First-principles data

We ran DFT-PBEsol on the band of the wag of NH2 bonded to Hf and Si (the 2nd highest in wavenumber of 3 such; one mode per cell) at the reacting site before the step N-H* + N-HfCl3* → (N)2HfCl2* + HCl (earlier: HfCl4 binds at N-H and loses Cl as HCl) on β-phase Si3N4 (0001) surface with areal densities of 6.0 NH2/nm² and 6.0 NH/nm² (A_cell = 1.5 nm²) (remark: not checked against measurements) and found that its infrared intensity (per cell, field normal to the surface) is 2.3 km/mol.

When B on Si's site next to Si on Hf's site in HfSiO4 in I41/amd (in its lowest form at each charge) is calculated with DFT-HSE06 (remark: the pair may not be bound; not checked against measurements), the relaxation volume (charge -3, Fermi level at the valence band top) is 6.2 Å³, the relaxation volume (charge -3, Fermi level at the conduction band bottom) is -5.7 Å³, the slope of the formation energy with tensile biaxial strain in the (001) plane (charge -3, Fermi level at the valence band top) is -129 meV/%, the slope of the formation energy with tensile strain under uniaxial stress along [100] (charge -3, Fermi level at the valence band top, minimum over orientations) is -63 meV/% and the slope of the formation energy with tensile strain under uniaxial stress along [100] (charge -3, Fermi level at the valence band top, maximum over orientations) is -60 meV/%.

We ran PBEsol ΔSCF on r²SCAN+rVV10 geometries on a C atom (bonded to 3 H and N; one of 8 alike) of intact adsorbed Zr(NMe2)4 on amorphous SiO2 with 4.1 OH groups/nm² (θ = 0.69 nm⁻²) (remark: not checked against measurements; one small patch, and a learned potential made the glass; the surface is metastable, as it has a lower form; at best metastable, as a reacted form is lower) and found that its core-level C 1s binding-energy shift (relative to C bonded to 3 H and N in gaseous Zr(NMe2)4, a mean over 8 such atoms) is -0.22 eV.

We ran DFT-r2SCAN on a free-standing (101) slab, 0.44 nm thick, of ZrAl3 in I4/mmm (D0₂₃, 9 atomic layers, symmetric Al termination, cleaved 0.49 Å above the next Al plane, 300 K, transport along [010]) (remark: not checked against measurements; the relaxation wasn't fully converged; magnetic here, unlike the bulk, perhaps spuriously; functionals differ widely on its moments) and found that its ballistic conductance per width is 2.97 G₀/nm, its ballistic conductance per cross-sectional area is 0.526 ×10¹⁵ S/m², its ratio to the bulk's ballistic conductance per area is 1.21, its ratio to the bulk's conductivity (at the same constant relaxation time) is 0.612 and its share of the ballistic conductance in the majority spin channel is 54 %.

When m-phase Hf0.5Zr0.5O2 (P21/c) containing calcium at 3.12% and tantalum at 6.25% of all cations (zero pressure, one Zr15Hf14Ta2CaO64 SQS) is calculated with DFT-r2SCAN, the mean static permittivity (at fixed strain) is 19.4, the lowest principal static permittivity (at fixed strain) is 15.7, the middle principal static permittivity (at fixed strain) is 20.2 and the highest principal static permittivity (at fixed strain) is 22.1.

We ran DD-PBE0 on HSE06 geometries on Ga on Zr's site in monoclinic ZrO2 in P21/c (charge +1, spin 1, about C1 symmetry, nucleus: Ga with 5 O at 1.89 to 2.13 Å, part of the defect, 2.13 Å from the atom with the most spin) (remark: a lower, rearranged state exists) and found that its quadrupole coupling eQVzz/h of ⁶⁹Ga is 24.7 MHz and its net spin on the atom (in its Voronoi cell) is -0.009 electrons.

We ran RPBE on interfacial In in the Ru(0001)/bcc-Ta(110) coincidence-lattice supercell (A = 0.76 nm² per solute, coincidence lattice of 6:5 surface meshes, azimuthal rotation 19.5°, Ta strained by 0.2% and -1.8%) (remark: not checked against measurements; an idealized interface, with no sites tried inside the Ta) and found that its segregation energy from a substitutional site in bulk Ru (negative if bound) (most stable site) is -0.40 eV.

When RuCl4* → RuCl3* + Cl* on Ru/Si-terminated CsCl-type RuSi(110) with 14.4 Si/nm² preadsorbed (lateral cell area: 0.97 nm²) is calculated with rev-vdW-DF2 (remark: this method missed its lab check on clean surfaces' barriers; the surface itself rearranges; the layer rearranges into a higher form than its reference, and a lower one may exist; an adsorbed state may be short-lived; no saddle was found on the path; further bonds break past the saddle), the energy of the proposed path's top above the separately adsorbed products is 4.68 eV.

When Fe substituting for Pt (Fe(Pt)) in Al2Pt in Fm-3m is calculated with RPBE on r²SCAN geometries (remark: not checked against measurements), the solution energy (against bulk Fe and bulk Pt) is 2.63 eV.

When the reaction SiH2(SiH3)-SiH3 + HF2⁻ (Si-Si cleavage, aqueous, Si cluster model) (4 extra explicit H2O, [etchant] = 1 M, associative pathway) is calculated with ωB97M-V/C-PCM//B3LYP-D4 (remark: this method missed its lab check), the Gibbs energy barrier at 25 °C (largest rise from the reactants or any minimum reached first) is 108.8 kJ/mol and the log10 of the Eyring rate per bond in s⁻¹ (25 °C, 1 mol/L of etchant) is -6.3.

We ran r²SCAN+rVV10 on an Al atom (in CH3Al; bonded to C, and to 3 Rh of the surface) of the adsorbed product of the step AlMe2* → AlMe* + Me* (earlier: AlMe3 monomer dissociates at its bond to Me) on bare Rh(111) slab (θ = 1.01 nm⁻²) (remark: the product may have lower forms) and found that its bond length Al-C is 1.95 Å, its shortest bond length Al-Rh (to the surface) is 2.44 Å, its longest bond length Al-Rh (to the surface) is 2.46 Å and its height above the adsorbate-free surface's top heavy atom is 1.9 Å.

When an O atom (bonded to 1 In and 2 Ga; 3.22 Å from the defect) at an O vacancy (charge 0; the missing O was bonded to 3 Ga; nearest metals Ga at 1.5 Å, Ga at 1.7 Å, Ga at 1.9 Å, Ga at 3.6 Å and Ga at 3.6 Å) in a-In-Ga-O (cation ratio In:Ga = 1:5) is calculated with DFT-r2SCAN (remark: such values missed their lab check; a learned potential made the glass), the quadrupole coupling C_Q of ¹⁷O is 5.27 MHz and the field-gradient asymmetry η is 0.16.

We ran DFT-PBEsol on O diffusion along the Σ11 (113)[1-10] symmetric tilt grain boundary in fcc Ir (remark: the same calculation in r2SCAN missed its lab check) and found that its migration barrier of the interstitial O (along [1-10]) is 1.09 eV and its migration barrier of the interstitial O (along [33-2]) is 1.86 eV.

We ran DFT-PBEsol on Ag at the Σ13 (31-40)[0001] symmetric tilt grain boundary in hcp Ru (one solute atom per 0.83 nm²) (remark: the same calculation in r2SCAN missed its lab check) and found that its segregation energy from a substitutional site in bulk Ru (negative if bound) (most stable site) is -1.13 eV.

When the formation of [Zr(HPO4)2(OH)(H2O)2]⁻ from [Zr(HPO4)(H2PO4)(OH)(H2O)5] in aqueous solution with release of 3 H2O and one H⁺ (ligand, in any protonation state: phosphate) is calculated with ωB97M-V/SMD//B3LYP-D4 with 12 explicit outer waters (remark: this method missed its lab check; the method's mean absolute error on like measurements is 1.6 log units), the pKa at 25 °C is 3.8 and the standard Gibbs energy of reaction at 25 °C is 21.8 kJ/mol.

When ZrCl4 on fluorinated α-Al2O3(0001) with a terminal F coverage of 5.1 nm⁻² and a bridging F coverage of 5.1 nm⁻² (adsorbed without dissociation, 0.73/nm²) is calculated with RPBE-D3//r²SCAN+rVV10 (remark: not checked against measurements), the adsorption energy (negative if bound) is -0.79 eV.